Computed values

clean TiN (100) facet, MoCl5 adsorbed on a full inhibitor layer of ethanethiol (bound by EtSH → C2H5S* + ½ H2; 5.0 per nm²), less one molecule per cell,, 1.78 nm² supercell, gas pressure 10 Pa by transition-state theory on rev-vdW-DF2//r2SCAN+rVV10 (remark: not checked against measurements; with estimated vibrations) → common logarithm of the fraction of sites occupied by the intact molecule at equilibrium at 400 °C, disregarding reactions 0.0
clean ruthenium (10-10) surface, MoF6 adsorbed, 0.92 nm² supercell, gas pressure 10 Pa by transition-state theory on r2SCAN+rVV10 (remark: r2SCAN+rVV10's magnetism here may be an artefact) → common logarithm of the fraction of sites occupied by the intact molecule at equilibrium at 250 °C, disregarding reactions 0.0
α-cristobalite SiO2(101) with 4.9 single silanols per nm², HfCl4 adsorbed on a full inhibitor layer of (dimethylamino)trimethylsilane (bound by SiMe3(NMe2) + H* → SiC3H9* + C2H7N; 2.5 per nm²), less one molecule per cell,, 1.63 nm² cell, gas at 10 Pa by transition-state theory on r2SCAN+rVV10 (remark: not checked against measurements; with estimated vibrations) → common logarithm of the fraction of sites occupied by the intact molecule at equilibrium at 250 °C, disregarding reactions -3.1
bare Co(0001), tetrakis(dimethylamido)hafnium adsorbed on a full inhibitor layer of butylphosphonic acid (bound by BuPO3H2 → PC4H10O3* + ½ H2; 5.4 per nm²), less one molecule per cell,, 1.47 nm² cell, gas at 10 Pa by transition-state theory on optB88-vdW//r2SCAN+rVV10 (remark: not checked against measurements; with estimated vibrations) → common logarithm of the fraction of sites occupied by the intact molecule at equilibrium at 250 °C, disregarding reactions -6.8
amorphous WO3 with an OH density of 4.1 nm⁻², as a model of native W oxide, MoO2Cl2 adsorbed on a full inhibitor layer of trimethoxy(propyl)silane (bound by Si(nPr)(OMe)3 + H* → SiC5H13O2* + CH4O; 2.0 per nm²), 1.46 nm² supercell, gas pressure 10 Pa by transition-state theory on optB88-vdW//r2SCAN+rVV10 (remark: not checked against measurements; one patch of a glass that a learned potential made; with estimated vibrations) → common logarithm of the fraction of sites occupied by the intact molecule at equilibrium at 400 °C, disregarding reactions -8.4
clean C54-TiSi2(001) surface, H2O adsorbed on a full inhibitor layer of ethanol (bound by EtOH → C2H5O* + H*; 5.1 per nm²), 1.57 nm² supercell, gas pressure 10 Pa by transition-state theory on rev-vdW-DF2//r2SCAN+rVV10 (remark: r2SCAN+rVV10 missed its lab check on layers' densities and losses; the reference surface relaxed to a lower form; the slab has a lower form) → common logarithm of the fraction of sites occupied by the intact molecule at equilibrium at 250 °C, disregarding reactions -8.2
clean copper (111) surface, bis(cyclopentadienyl)dimethylhafnium adsorbed on a full inhibitor layer of acetic acid (bound by AcOH → C2H3O2* + ½ H2; 6.7 per nm²), 1.48 nm² supercell, gas pressure 10 Pa by transition-state theory on rev-vdW-DF2//r2SCAN+rVV10 (remark: not checked against measurements; with estimated vibrations) → common logarithm of the fraction of sites occupied by the intact molecule at equilibrium at 250 °C, disregarding reactions -11.1
clean molybdenum (110) surface, MoCl5 adsorbed on a full inhibitor layer of FC6H4NH2 (bound by FC6H4NH2 → C6H5NF* + ½ H2; 2.6 per nm²), 1.54 nm² supercell, gas pressure 10 Pa by transition-state theory on r2SCAN+rVV10 (remark: not checked against measurements; the adsorbed precursor is ionized, so this holds only at about one per cell; with estimated vibrations) → common logarithm of the fraction of sites occupied by the intact molecule at equilibrium at 400 °C, disregarding reactions 0.0
Ru(0001) surface covered by disordered RuO2 with 3.8 OH/nm² (Ru native-oxide model), H2O adsorbed on a full inhibitor layer of acetic acid (bound by AcOH + OH* → C2H3O2* + H2O; 3.8 per nm²), 1.57 nm² supercell, gas pressure 10 Pa by transition-state theory on rev-vdW-DF2//r2SCAN+rVV10 (remark: r2SCAN+rVV10 missed its lab check on layers' densities and losses; its electronic state is in doubt; one patch of a glass that a learned potential made) → common logarithm of the fraction of sites occupied by the intact molecule at equilibrium at 250 °C, disregarding reactions -2.5
clean tungsten (110) surface, SiH2I2 adsorbed on a full inhibitor layer of butanethiol (bound by BuSH → C4H9S* + ½ H2; 6.1 per nm²), less one molecule per cell,, 1.48 nm² supercell, gas pressure 10 Pa by transition-state theory on rev-vdW-DF2//r2SCAN+rVV10 (remark: not checked against measurements; the reference layer relaxed to a lower form; with estimated vibrations) → common logarithm of the fraction of sites occupied by the intact molecule at equilibrium at 400 °C, disregarding reactions -11.0
wurtzite CoO(0001) with 5.7 bridging OH per nm² (a model of cobalt's native oxide), carrying the product of Mo(CO)6 → Mo(CO)5* + CO, H2 adsorbed, 1.40 nm² cell, gas at 10 Pa by transition-state theory on optB88-vdW//r2SCAN+rVV10 (remark: not checked against measurements; this method nearly closes the oxide's gap) → common logarithm of the fraction of sites occupied by the intact molecule at equilibrium at 250 °C, disregarding reactions -7.7
amorphous MoO3 with 4.1 OH per nm² (a model of molybdenum's native oxide), carrying the product of O-H* + Ru(EtCp)(NC4H4) → O-Ru(EtCp)* + pyrrole, H2 adsorbed, 1.46 nm² cell, gas at 10 Pa by transition-state theory on rev-vdW-DF2//r2SCAN+rVV10 (remark: not checked against measurements; one patch of a glass that a learned potential made; the precursor's own reaction is doubtful) → common logarithm of the fraction of sites occupied by the intact molecule at equilibrium at 250 °C, disregarding reactions -7.3
amorphous HfO2 with 6.7 OH per nm², tetrakis(dimethylamido)hafnium adsorbed on a full inhibitor layer of 1-octanethiol (bound by OctSH + OH* → C8H17S* + H2O; 4.2 per nm²), less one molecule per cell,, 1.19 nm² cell, gas at 10 Pa by transition-state theory on r2SCAN+rVV10 (remark: not checked against measurements; one patch of a glass that a learned potential made; with estimated vibrations) → common logarithm of the fraction of sites occupied by the intact molecule at equilibrium at 250 °C, disregarding reactions -9.1
β-Si3N4(0001) with 6.0 OH and 6.0 NH per nm², carrying the product of O-H* + Ru(PhEt)(Et-chd) → O-Ru(PhEt)(Et-chd·H)*, H2 adsorbed, 1.50 nm² supercell, gas pressure 10 Pa by transition-state theory on rev-vdW-DF2//r2SCAN+rVV10 (remark: not checked against measurements; the slab has a lower form) → common logarithm of the fraction of sites occupied by the intact molecule at equilibrium at 250 °C, disregarding reactions -7.6
Si0.5Ge0.5(100), with OH on each dimer's Si and H on its Ge, on alternate sides of the row, tricarbonyl(trimethylenemethane)ruthenium adsorbed on a full inhibitor layer of (dimethylamino)trimethylsilane (bound by SiMe3(NMe2) + H* → SiC3H9* + C2H7N; 3.3 per nm²), less one molecule per cell,, 1.22 nm² cell, gas at 10 Pa by transition-state theory on r2SCAN+rVV10 (remark: not checked against measurements; one random arrangement of the alloy; with estimated vibrations) → common logarithm of the fraction of sites occupied by the intact molecule at equilibrium at 250 °C, disregarding reactions -9.0
4H-SiC(0001), with one H on each top Si atom, MoCl5 adsorbed, 0.98 nm² cell, gas at 10 Pa by transition-state theory on r2SCAN+rVV10 (remark: not checked against measurements; on the hexagonally stacked one of this polytype's two terraces) → common logarithm of the fraction of sites occupied by the intact molecule at equilibrium at 250 °C, disregarding reactions -10.0
Si(100)-(2×1), with one OH and one H on each dimer, and every OH on the same side of the row, (cyclopentadienyl)tris(dimethylamido)hafnium adsorbed, 1.18 nm² cell, gas at 10 Pa by transition-state theory on HSE06-D3(BJ)//r2SCAN+rVV10 (remark: not checked against measurements) → common logarithm of the fraction of sites occupied by the intact molecule at equilibrium at 250 °C, disregarding reactions -7.4
clean platinum (111) surface, MoO2Cl2 adsorbed on a full inhibitor layer of acetic acid (bound by AcOH → C2H3O2* + ½ H2; 7.2 per nm²), 1.67 nm² supercell, gas pressure 10 Pa by transition-state theory on rev-vdW-DF2//r2SCAN+rVV10 (remark: not checked against measurements; with estimated vibrations) → common logarithm of the fraction of sites occupied by the intact molecule at equilibrium at 400 °C, disregarding reactions -9.5
non-crystalline Al2O3 with 7.2 surface OH groups per square nanometer, WCl5 adsorbed on a full inhibitor layer of bis(dimethylamino)dimethylsilane (bound by SiMe2(NMe2)2 + H* → SiC4H12N* + C2H7N; 1.8 per nm²), 1.11 nm² supercell, gas pressure 10 Pa by transition-state theory on optB88-vdW//r2SCAN+rVV10 (remark: not checked against measurements; it binds more strongly between the inhibitors; one patch of a glass that a learned potential made; rates may be too high at low temperature; the slab has a lower form; with estimated vibrations) → common logarithm of the fraction of sites occupied by the intact molecule at equilibrium at 400 °C, disregarding reactions -6.9